Calculated properties

We ran PBEsol on HSE06 geometries on a Tc substitutional on Ge (TcGe) in rutile GeO$_{2}$ (charge 0, spin 3/2, about D2h symmetry, nucleus: Ge with 6 O at 1.86 to 1.92 Å, 2.92 Å from the atom with the most spin, mean of 2 alike) and found that its e²qQ/h of ⁷³Ge is -18.9 MHz and its local spin population from Voronoi analysis is 0.014 electrons.